Computed values

* C₁₆H₁₃ClFN₃O₂S (P1̄): r2SCAN+rVV10 formation enthalpy -0.1 eV per atom
* Ti₂TaZn₃ (P4/mmm): r2SCAN formation enthalpy -0.2 eV per atom
* CuV4Te8 (F-43m): r2SCAN+rVV10 formation enthalpy -0.5 eV per atom
* HfNbCr (Imma): r2SCAN formation enthalpy 0.1 eV per atom
* Cu3Ag (Pmmm): r2SCAN formation enthalpy 0.1 eV per atom
* Hf₂Rh₂SbAs (Pm): r2SCAN formation enthalpy -1.0 eV per atom
* ZnIn₂Te₂Se₂ (C2): r2SCAN+rVV10 formation enthalpy -0.6 eV per atom
* Li3PdIn2O6 (C2/m): r2SCAN formation enthalpy -1.6 eV per atom